Calculated properties

With an optimally tuned hybrid (PBE-based), we obtain for DyOPZn (R-3m) (remark: 4f levels left out) a calculated difference between the minimum direct gap and the fundamental gap with the optimally tuned hybrid functional of 0.07 eV, a SR exact-exchange weight from optimal tuning of 21.3 % and a position variance ⟨r²⟩ − ⟨r⟩² of the tuning Wannier function of 3.79 Å².

With r²SCAN, we obtain for Ag3B5O9 (P2_12_12_1) a G-modulus of 47 GPa and an elastic modulus (E) of 119 GPa.

With r²SCAN, we obtain for Ni2P4Sr (Fddd) an elongation of the Wulff shape of 1.14, a flatness of the Wulff construction of 1.03, a Wulff area fraction of the main facet family of 27 %, a weighted surface energy γ̄ (Wulff shape) of 0.85 J/m2, an energy of formation of a 5 nm nanocrystal of -0.620 eV atom⁻¹ and an equilibrium crystal shape (ECS) sphericity Ψ of 0.96.

With r2SCAN+rVV10, we obtain for CdLu3Ru2 (P4/mmm) a ΔEf of -0.5 eV atom⁻¹.

Calculations on NbTa24W7 (Fm-3m) with r²SCAN yield a net magnetic moment μ of 0.0 μ_B/atom.

With r²SCAN, we obtain for Co3FeZr2 (R-3m) (remark: 51% if the elements aren't told apart) a Wulff area fraction of the main facet family of 26 %.

Calculations on a P_{S} center in S3Sc2 (Fddd) with r2SCAN, against HSE06's band edges yield a depth of the donor charge transition level from the CBM of 1.14 eV, an acceptor level position above Ev of 0.91 eV and an ionisation energy of the defect's deepest level with respect to the closer band edge of 0.91 eV.

With the study of a defect (r2SCAN, against HSE06's band edges), we obtain for a P_{i} center in inverse spinel O4SnZn2 (Imma) a formation energy of the defect with the Fermi level at mid-gap, under growth conditions that favour it of 0.94 eV and an interstitial E_f at EF = Eg/2 (elemental chemical potential) of -1.01 eV.

With r2SCAN+rVV10, we obtain for the (010) CdPrRbTe3 surface (Cmcm) (atoms: as cut) (remark: 4f levels left out) a semi-local DFT ionization potential (IP) of 2.94 eV and a semilocal EA of 1.21 eV.

Calculations on orthopyroxene-type CoO3Si with HSE06 yield a calculated band gap of 4.3 eV.

With r²SCAN, we obtain for Ba18Sr35CdO54 (P1) a ρ of 5.45 g/cm3, a formation energy with respect to competing phases of 26 meV per atom and an E_coh of 5.20 eV atom⁻¹.

With r²SCAN, we obtain for NiPdSi2 (Pmc2_1) a net magnetic moment μ of 0.0 μ_B/atom.

Calculations on Fe3Ni13 (P-6m2) with r2SCAN, from the Fermi surface yield a direction-averaged plasma frequency of 5.70 eV.

Calculations on CaCuGe2 (Cmcm) with r²SCAN yield an elongation of the Wulff shape of 1.24, a flatness of the Wulff construction of 1.12, a weighted surface energy γ̄ (Wulff shape) of 0.82 J/m2, an energy of formation of a 5 nm nanocrystal of -0.321 eV atom⁻¹ and an equilibrium crystal shape (ECS) sphericity Ψ of 0.93.

With r²SCAN, we obtain for PtSnTe (P2_13) a ΔEf of -0.6 eV atom⁻¹.

With r2SCANh, we obtain for Sr8Hf7ZrN16 (C2/m) a net magnetic moment μ of 0.0 μ_B/atom.